First-principles data

Y$_{2}$IrNi (No. 123), Ir$_{Y}^{0}$ center, 32-atom cell, from the pure elements by MACE-MPA-0 (machine-learned potential) => formation energy 2.41 eV
In3Al2PSb4 (Cm), (010) surface, 8.8 Å film by DFT (LDA) (remark: doubtful: it includes the strain energy of another functional's geometry) => surface energy 0.59 J/m2
Pd$_{4}$CuIn (No. 12), V$_{Cu}^{0}$ center, 36-atom cell, from the pure elements by DFT (PBEsol) => formation energy 1.39 eV
Sc$_{2}$SnAs (No. 166), Ti$_{Sc}$ center, 1 in 14 by r2SCAN+SOC => density of states within about 0.4 eV of the Fermi level 0.406 states/eV per atom
(110) MoRh$_{4}$Pt$_{4}$ surface (No. 139), 11.5 Å film by r2SCAN+D3(BJ) => work function 5.13 eV
(001) Hf$_{2}$TiN$_{2}$ surface (No. 12), 5.6 Å film by DFT (r2SCAN) => surface energy 2.48 J/m2
HfPt$_{4}$S$_{4}$Se$_{6}$ (No. 12) by HSE06+D3(BJ) => calculated band gap 0.79 eV
TiRu$_{2}$Ni$_{2}$Al$_{3}$ (No. 38) by MACE-MPA-0 (machine-learned potential) => shear modulus (Hill average) 88.91 GPa, Young's modulus (Hill average) 230.2 GPa, Poisson's ratio (Hill average) 0.295
Cu$_{2}$CrSe$_{4}$, two-dimensional crystal by DFT (r2SCAN) => lattice constant a 5.417 Å, height between the outermost atoms 2.765 Å
(10$\bar{1}$0) Fe$_{2}$Co$_{3}$Ga surface (No. 164), 10.3 Å film by PET-OMat-S (machine-learned potential) => surface energy 2.37 J/m2
Sn2TiPtS4Te4 (Cm) by hybrid DFT (HSE06) (remark: doubtful: it includes the strain energy of another functional's geometry) => energy of mixing from SnPtS2Te2 and SnTiS2Te2 in the Imm2 structure 7.838 meV/atom
LiAlPb$_{2}$O$_{6}$ (No. 146), Cd$_{Li}$ center, 1 in 4 by DFT (r2SCAN) (remark: doubtful: two programs disagree under PBEsol) => substitution energy 1.86 eV
TiCo$_{6}$P$_{4}$ (No. 187), S$_{P}$ center (6-fold site), 1 in 12 by r2SCAN+rVV10 => substitution energy 0.72 eV
cesium bifluoride (No. 12) by WC (remark: doubtful) => hole mass (harmonic mean over directions) 3.266 m_e
CoNi5Al9 (R3) by DFT (r2SCAN) => formation energy -0.61 eV/atom
Mg$_{2}$Nb$_{2}$O$_{7}$ (No. 12) by optPBE-vdW => hole mass (harmonic mean over directions) 1.586 m_e
(101) palladium sulfide surface (No. 131), 12.1 Å film by hybrid DFT (HSE06) => electron affinity 5.03 eV
Sr$_{2}$Rh$_{4}$Ga$_{3}$Sn (No. 115), Sn$_{Ga}^{0}$ center (4-fold site), 30-atom cell, from the pure elements by hybrid DFT (HSE06) (remark: doubtful: it includes the strain energy of another functional's geometry) => formation energy 0.12 eV
BeZnTe2 (P3m1), neutral Te interstitial, 36-atom cell by DSH => calculated widest gap near the Fermi level 2.452 eV, calculated gap between filled and empty levels 2.452 eV
Rb$_{2}$HgGeSe$_{4}$ (No. 82) by DFT (LDA) => hole mass (harmonic mean over directions) 0.655 m_e
TiMnFe$_{4}$ (No. 216), Sc$_{Ti}$ center, 1 in 4 by AM05 (remark: doubtful: it includes the strain energy of another functional's geometry) => substitution energy 0.31 eV
TiIrZn2 (P21/m) by SCAN+rVV10 (remark: doubtful: it includes the strain energy of another functional's geometry) => formation energy -0.54 eV/atom
ZrRhAl5 (P4/mmm), neutral Rh-on-Zr antisite, 28-atom cell by OFR2 => density of states within about 0.4 eV of the Fermi level 0.306 states/eV per atom
SnTe5 (P2/m), (100) surface, 5.5 Å film by optPBE-vdW => ionization energy 5.72 eV
Zr$_{3}$Co$_{2}$Cu$_{3}$ (No. 189) by EAM (force field) (remark: doubtful: it relaxed to a cell whose proportions differ from the given one's by over 8%) => volume 15.3 Å³/atom
(010) InGeTe$_{3}$ surface (No. 11), 4.2 Å film by DFT (PBEsol) => surface energy 0.26 J/m2
Mg$_{2}$La$_{3}$Ag (No. 123) by PET-OMAD-S (machine-learned potential) => elastic constant C11 44.91 GPa, elastic constant C12 44.68 GPa, elastic constant C13 34.18 GPa, elastic constant C33 37.61 GPa, elastic constant C44 23.41 GPa
CaYIn$_{6}$ (No. 123), Sr$_{Y}$ center, 1 in 4 by hybrid DFT (HSE06) (remark: doubtful: it includes the strain energy of another functional's geometry) => substitution energy 0.75 eV
Rb$_{2}$Mn$_{3}$S$_{4}$ (No. 12) by mBEEF (remark: not the ground state) => largest spin moment on one atom 4.434 μB
silver dicyanamide (No. 62), Te$_{Ag}$ center, 1 in 8 by DFT (PBEsol) => calculated widest gap near the Fermi level 2.354 eV, calculated gap between filled and empty levels 0.000 eV
AuAg (Pmma), (110) surface, 12.2 Å film by rev-vdW-DF2 => density of states within about 0.2 eV of the Fermi level 0.289 states/eV per atom
CsCl-type YbZn, Li$_{Zn}$ center, 1 in 16 by OFR2 (remark: doubtful: it includes the strain energy of another functional's geometry) => substitution energy 0.83 eV